Formula & Space group & System & Theory & Result \\
\hline
monoclinic HfO2 & P21/c & interstitial W, charge +1, spin 1/2, about C1 symmetry, nucleus: O with 4 Hf at 2.15 to 2.42 Å and 1 W at 2.20 Å, 2.2 Å from the atom with the most spin & DD-PBE0 on HSE06 geometries & isotropic hyperfine interaction with the oxygen-17 nucleus -5.92 MHz; ¹⁷O dipolar hyperfine coupling T (A∥ = a$_{iso}$ + 2T) -3.07 MHz; ¹⁷O quadrupole coupling constant -2.41 MHz; Voronoi atomic spin population ρ 0.029 electrons \\
low quartz (silicon(IV) oxide) & - & defect pair of a Ga-on-Si substitution and a N-on-O substitution, charge +1, spin 1/2, about C1 symmetry, nucleus: O with 2 Si at 1.58 to 1.61 Å, 3.55 Å from the atom with the most spin & HSE06 & isotropic hyperfine interaction with the oxygen-17 nucleus -1.38 MHz; ¹⁷O dipolar hyperfine coupling T (A∥ = a$_{iso}$ + 2T) -1.86 MHz; ¹⁷O quadrupole coupling constant -5.25 MHz; η$_{EFG}$ 0.30; Voronoi atomic spin population ρ 0.009 electrons; p-projected spin magnetization within the atom's PAW sphere 0.008 electrons \\